{"compound": "hexagonal La2O3", "space_group": "P-3m1", "system": "Sn on La's site, net spin 0 μB at charge +1 and 1 μB at charge 0, in a metastable form at charge 0", "method": "DFT (r2SCAN)", "remark": "one charge is never the lowest (negative U); the carrier changes its orbital on the way; one vibration describes it poorly; the host also self-traps holes; such barriers missed their lab check, and real ones can be far lower", "classical thermal barrier for hole capture from the 1D configuration-coordinate model, starting charge state 0 [eV]": 0.26}
{"compound": "one In atom on free-standing pristine monolayer h-BN, at 2% biaxial tension", "method": "r2SCAN+rVV10", "remark": "not checked against measurements", "out-of-plane migration barrier through the layer from the landing site [eV]": 8.75}
{"compound": "NbSi2", "space_group": "P6_222, hexagonal", "system": "C40 structure, uniaxial tension along [0001], all other stress components relaxed", "method": "DFT (r2SCAN)", "remark": "past the first instability in r2SCAN", "lowest normal-mode frequency of a small supercell at tensile strain ε = 17.5% (centre-of-mass translations omitted, negative for an unstable mode) [THz]": -2.87}
{"compound": "the aqueous cleavage of the Mo-N bond of MoO2(OH)-NHMoO2OH (a cluster model of the oxidised surface of a nitride of Mo) by water", "system": "3 further explicit waters, in pure water, hydrolysis", "method": "PBE0-D3(BJ)/SMD//B3LYP-D4", "remark": "this method missed its lab check; the change with temperature is unreliable; the metal has fewer neighbors than in many solids, so may react far more easily than its film; the metal may hold too few waters; ωB97M-V's barriers on metals are below measured ones; forms with a further bridge, which can be much lower, were left out", "log10 of the reaction rate per bond in 1/s from the Eyring equation for pure water at 80 °C": 12.4, "log10 of the reaction rate per bond in 1/s from the Eyring equation for pure water at 160 °C": 11.1}
{"compound": "surface obtained from bare rutile GeO2(110) by removing 0.9 O per nm² and incorporating 2 Br for every O lost", "system": "reaction O(surface) + Br2(g) → 2 Br(surface) + 1/2 O2(g), 1.07 nm² slab cell", "method": "rev-vdW-DF2//r2SCAN+rVV10", "remark": "not checked against measurements; sensitive to the slab's thickness", "mean ΔE_rxn from zero up to this coverage [eV]": 0.38}
{"compound": "Si(SiH3)3–Br + HF reaction in water (Si–Br cleavage, cluster model of Si following a halogen etch)", "system": "1 further explicit water, etchant at 1 mol/L, associative path", "method": "ωB97M-V/SMD//B3LYP-D4", "remark": "this method missed its lab check; no saddle was found, so a constrained structure stands in for it", "electronic energy change from the isolated reactants to transition state 2 (Si-Br bond dissociation) [kJ mol⁻¹]": -26.6}
{"compound": "gaseous NbPhCl4", "system": "name: tetrachloro(phenyl)niobium", "method": "ωB97X-D3(BJ)", "net Hirshfeld charge on the Nb atom [e]": 0.74, "Hirshfeld group charge of Ph [e]": -0.06, "lowest Hirshfeld (stockholder) charge at any one chlorine centre [e]": -0.19, "most positive Hirshfeld charge on a single Cl atom [e]": -0.15}
{"compound": "O-vacancy defect near the interface between GeO2 and Ge(001)", "system": "0.6 Å into the amorphous GeO2 from interface 1, total charge 0, reaction: among the atoms of Ge-Ge + NH3, a step that breaks N-H and forms Ge-H", "method": "DFT (r2SCAN)", "remark": "one path at one site in one model; a more direct path may be much lower; an end point may not be fully relaxed; not checked against measurements", "reverse activation energy [eV]": 0.33}
{"compound": "SiH3N(CH3)2* → N(CH3)2* + SiH3* on Cl-precovered, Si-terminated Mo3Si(110) (8.9 Cl/nm²)", "system": "slab cell with a surface area of 1.35 nm²", "method": "rev-vdW-DF2", "remark": "this method missed its lab check on clean surfaces' barriers; the surface itself rearranges; the layer rearranges into a higher form than its reference, and a lower one may exist; it binds differently on the clean surface", "E_TS(covered) − E_TS(clean), both relative to the gas phase [eV]": 3.26}
{"compound": "α-cristobalite SiO2(101) surface with 4.9 single silanol groups/nm²", "system": "reaction O-Ti(C5H5)(NMe2)2* + H2O → O-Ti(C5H5)(NMe2)(OH)* + HNMe2 (co-reactant's ligand exchange; following O-H* + TiCp(NMe2)3 → O-Ti(C5H5)(NMe2)2* + HNMe2; the grafted Ti is bonded to one O of the surface), A_cell = 1.63 nm²", "method": "r2SCAN+rVV10", "ZPE contribution to E_a (from the adsorbed state) [eV]": -0.07, "zero-point energy correction to the transition-state energy relative to the separated reactants [eV]": 0.04, "ΔZPE of adsorption prior to reaction [eV]": 0.11, "zero-point energy correction to the reaction energy (separated reactants to separated products) [eV]": 0.07}
{"compound": "reaction AlH2(Cp)* → AlH(Cp)* + H* on Al-terminated D023-ZrAl3(110)", "method": "harmonic transition-state theory on optB88-vdW//rev-vdW-DF2", "remark": "the same calculation in rev-vdW-DF2 missed its lab check on barriers", "log10 of the forward rate constant in s⁻¹ at 200 °C": 9.8, "log10 of the forward rate constant in s⁻¹ at 300 °C": 10.5, "log10 of the forward rate constant in s⁻¹ at 400 °C": 11.0, "log10 of the reverse rate constant in s⁻¹ at 300 °C, per site at unit coverages": 11.9, "log10 of the reactive sticking probability at 300 °C": 0.0}
{"compound": "NO-covered Al/Cu-terminated θ-CuAl2(101) surface", "system": "slab cell with a surface area of 1.41 nm²", "method": "optB88-vdW//rev-vdW-DF2", "remark": "not checked against measurements; the surface itself rearranges", "average E_ads at 4.3 adsorbates/nm², negative for exothermic adsorption [eV]": -3.06, "average E_ads at 5.7 adsorbates/nm², negative for exothermic adsorption [eV]": -2.96}
{"compound": "amorphous In-Ga-Zn-O (In:Ga:Zn = 5:1:6)", "system": "O atom (bonded to 1 In and 3 Zn; to 1 In and 2 Zn without the defect; 3.15 Å from the defect) at an O vacancy holding one H (charge -1; as H on metal; the missing O was bonded to 2 In and 2 Zn; nearest metals Zn at 1.8 Å, In at 1.9 Å, In at 1.9 Å, Zn at 2.5 Å and Zn at 3.1 Å)", "method": "HSE06 on r2SCAN geometries", "remark": "such values missed their lab check; a learned potential made the glass; the structure isn't a minimum in HSE06; metals trap two of the electrons, and in HSE06 such forms are almost never as stable as charge +1", "NQCC C_Q for ¹⁷O [MHz]": 4.55}
{"compound": "Ga-on-Al substitution close to the Al2O3/Al0.25Ga0.75N(0001) heterointerface", "system": "interface 1 between Al0.25Ga0.75N (Ga face, (0001)) and amorphous Al2O3, 1.7 Å into the Al2O3, 5 O nearest neighbours", "method": "hybrid DFT (HSE06)", "remark": "one site in one model; one charge is only metastable; this method missed its lab check", "trap energy E_T − E_V for the 0/-1 transition, with respect to the Al0.25Ga0.75N valence band [eV]": 4.71, "distance below the Al0.25Ga0.75N CBM of the Fermi level at which charge states 0 and -1 have equal formation energy [eV]": -1.00, "0/-1 trap level above the valence band edge of amorphous Al2O3 [eV]": 5.07, "depth of the (0/-1) defect level below the conduction band edge of amorphous Al2O3 [eV]": 0.36}
{"compound": "PH3 adsorbed on GaN(10-10) carrying a single NH2 on every top-layer Ga and a single H on every top-layer N", "system": "molecularly adsorbed at 1.01 per nm²", "method": "HSE06-D3//r2SCAN+rVV10", "remark": "not checked against measurements", "adsorption energy (negative if bound) [eV]": -0.31}
{"compound": "reaction Ru(PF3)5(g) + e⁻ → Ru(PF3)4(g) + PF3⁻(g)", "method": "PBE0-D3(BJ)//ωB97X-D3(BJ)", "remark": "not checked against measurements", "reaction threshold energy from thermochemistry at 0 K [eV]": 2.13}